DFT results

cubic magnesium silver phosphide MgAgP (F-43m), (110) surface, film 4.3 angstroms in thickness by hybrid DFT (HSE06) -> electron affinity 3.34 eV
rhombohedral Y8CGe3Te4 (R-3m), neutral yttrium interstitial (Y_i), 32 atoms per supercell, pure elements as reference by r2SCAN+rVV10 (remark: doubtful) -> formation energy 2.56 eV
triclinic tantalum rhenium sulfide TaReS4 (P-1), chlorine-on-sulfur substitution (ClS) (site 3 of 4), 1 out of 24 by DFT (r2SCAN) -> density of states within about 0.4 eV of the Fermi level 0.237 states/eV per atom
rhombohedral indium gallium arsenide In5Ga3As8 (R3), lead-on-gallium substitution (PbGa), 1 out of 6 by SevenNet-l3i5 (machine-learned potential) -> substitution energy 0.50 eV
MgFeRhPt (F-43m), Ni substituting for Rh, 1 in 8 by DFT (r2SCAN) -> density of states within about 0.4 eV of the Fermi level 0.641 states/eV per atom, spin polarisation near the Fermi level -58.14 %, net spin moment of the cell 34.46 μB, largest spin moment on one atom 3.515 μB
tetragonal In3CuP2Te2 (P-4m2), silicon-on-phosphorus substitution (SiP), 1 out of 8 by DFT (r2SCAN) -> lattice constant a 4.276 Å, lattice constant c 12.27 Å, mean distance from the doped site to its 4 nearest neighbours 2.554 Å, change in volume per atom 0.377 %
orthorhombic perovskite ScYO3 by DFT-LDA (remark: doubtful: it includes the strain energy of another functional's geometry) -> formation energy -3.97 eV/atom
Zr4TiNbN6 (P3m1) by hybrid DFT (HSE06) -> density of states within about 0.4 eV of the Fermi level 0.319 states/eV per atom
trigonal AlB2N2P (P3m1) by DFT (r2SCAN) -> density of states within about 0.4 eV of the Fermi level 0.060 states/eV per atom
tetragonal Nb-W-Mo compound Nb2WMo (P4/mmm) by PET-OMat-S (machine-learned potential) -> formation energy -0.06 eV/atom
monoclinic Sb6Se4Te5 (C2/m), isolated sheet, number of layers: 1 by rVV10 -> electron affinity 4.85 eV
orthorhombic W-Pt-Cu compound WPt2Cu (Cmmm) by DFT (r2SCAN) -> volume 14.4 Å³/atom